First-principles data

Calculations on the La-Y pair (La_Hf–Y_Hf) in polar orthorhombic HfO₂ (space group No. 29) with DFT (r2SCAN) yield an ε(0/2−) − E_v of 0.27 eV.